DFT results

a search for hops corrected in HSE06 (with a learned potential, which alone relaxed some or all structures) run on scandium chromite (ScCrO3) [Pnma, No. 62], ion: O, by: vacancy, directions: 1 (remark: here with no correction for the supercell's size) finished: HSE06 hybrid-functional diffusion barrier of oxygen vacancies along the easiest route = 0.87 eV
r2SCAN run on zirconium silicon selenide (ZrSiSe) [P4/nmm, No. 129] finished: area-weighted mean surface energy from the Wulff construction = 0.39 J m-2, area fraction of the dominant facet family in the Wulff shape = 81 %, flatness of the equilibrium crystal habit = 8.46, equilibrium crystal shape (ECS) elongation = 1, Wadell sphericity of the Wulff polyhedron = 0.49
r2SCAN run on cesium tantalum niobium nitride Cs2TaNbN4 [I-4, No. 82] finished: net magnetic moment μ = 0.0 Bohr magnetons per atom
r2SCAN run on La2Os intermetallic [Pnma, No. 62] finished: shear modulus μ = 20 GPa, Young's modulus E = 54 GPa
HSE06 run on cesium silver hafnium telluride CsAgHfTe3 [Cmcm, No. 63] finished: computed minimum direct energy gap = 0.42 eV, bandgap calculated with spin–orbit coupling (SOC) = 0.24 eV
HSE06 run on TlGdSe2 [Fd-3m] finished: computed electronic band gap = 1.8 eV
LDA run on Nb6Pd16Al7 intermetallic [Fm-3m, No. 225] finished: theoretical density = 9.50 g/cc, formation energy with respect to competing phases = 120 meV atom⁻¹, density of states at the Fermi level = 0.87 per eV per atom
r2SCAN run on ordered In0.25Al0.75P [P-43m, No. 215] finished: shear modulus μ = 46 GPa, Young's modulus E = 117 GPa
r2SCAN run on cobalt ruthenium telluride CoRuTe4 [P2_1/c, No. 14] finished: theoretical density = 8.40 g/cc, formation energy with respect to competing phases = 37 meV atom⁻¹, energy of cohesion = 3.60 eV/atom, density of states at the Fermi level = 0.32 per eV per atom
r2SCAN run on LuScAs2 [P63mc], (10-10) surface finished: surface formation energy = 1.0 J m-2
r2SCAN run on ZnInAl4As5Te [Pmn2_1, No. 31] finished: bulk modulus B0 = 67 GPa
HSEsol run on EuHg7Zn8Se8S8 [R3m] finished: ΔEf = -0.7 eV/atom
r2SCAN run on Y5Ni3 [Cmcm] finished: shear modulus μ = 21 GPa, Young's modulus E = 55 GPa
r2SCAN run on FeRh2Zn [I4/mmm], neutral Fe vacancy, Fe-rich finished: formation energy = 2.8 eV
r2SCAN run on lakargiite (calcium zirconate) finished: theoretical density = 4.62 g/cc, formation energy with respect to competing phases = -20 meV atom⁻¹, energy of cohesion = 6.84 eV/atom; vs experimental value: density 4.621 g/cm³ (perovskite type, X-ray cell volume)
r2SCAN+rVV10 run on Sc2HfPt3SnSb2 [P-4m2, No. 115] finished: computed electronic band gap = 0.8 eV
r2SCAN run on CuAl2PN4 [I-4], (110) surface finished: surface formation energy = 2.8 J m-2
r2SCAN+rVV10 run on holmium erbium hafnium boride HoErHfB6 [P6mm, No. 183] (remark: 4f levels left out) finished: computed electronic band gap = 0.0 eV
r2SCAN run on Zr4V2W3Re3 [R-3m], (11-26) surface finished: surface formation energy = 3.0 J m-2
r2SCAN run on SrCu intermetallic [P6_3/mmc, No. 194] finished: net magnetic moment μ = 0.0 Bohr magnetons per atom
r2SCAN run on hafnium titanium carbide Hf5TiC6 [P4/mmm, No. 123] finished: bulk modulus B0 = 245 GPa
r2SCANh run on strontium uranium tungsten oxide Sr16UW7O40 [P1, No. 1] finished: net magnetic moment μ = 0.0 Bohr magnetons per atom
r2SCAN run on Li3CuGa4Si8O24 [P1, No. 1] finished: ΔEf = -2.6 eV/atom
G0W0 from r2SCAN (with r2SCAN's spin-orbit coupling added) run on barium tin sulfide Ba2SnS4 [P2_1/c, No. 14] finished: computed smallest direct gap from G0W0 with spin-orbit coupling = 3.56 eV, lowest direct bandgap relative to the fundamental bandgap (one-shot GW with spin-orbit interaction) = 0.00 eV
HSE06 run on barium palladium hafnium oxide Ba4Pd2HfO8 [Immm, No. 71] finished: computed minimum direct energy gap = 2.22 eV, bandgap calculated with spin–orbit coupling (SOC) = 1.75 eV, theoretical density = 7.27 g/cc, formation energy with respect to competing phases = 29 meV atom⁻¹
r2SCAN+rVV10 run on Sc4Zr9S24 [Cm] finished: theoretical density = 3.55 g/cc, formation energy with respect to competing phases = 10 meV atom⁻¹, energy of cohesion = 5.80 eV/atom
r2SCAN run on Mo3Sb2O12 [Pbcn, No. 60] finished: bulk modulus B0 = 17 GPa
r2SCAN run on lithium yttrium oxide LiYO2 [R-3m, No. 166] finished: theoretical density = 3.53 g/cc, formation energy with respect to competing phases = 117 meV atom⁻¹, energy of cohesion = 5.90 eV/atom; vs experimental value: LiYO2 (phase not stated): density 4.12 g/cm³
r2SCAN run on Ti2AlGe3 [Amm2] finished: bulk modulus B0 = 120 GPa
r2SCAN run on Li3PtCu5Sn3 intermetallic [Cmc2_1, No. 36] finished: volume per atom = 15 Å³/atom
r2SCAN run on Fe2RuRh intermetallic [Fm-3m, No. 225] finished: net magnetic moment μ = 2.3 Bohr magnetons per atom
r2SCAN+rVV10 run on NaPO3NH3 [R-3] finished: shear modulus μ = 18 GPa, Young's modulus E = 47 GPa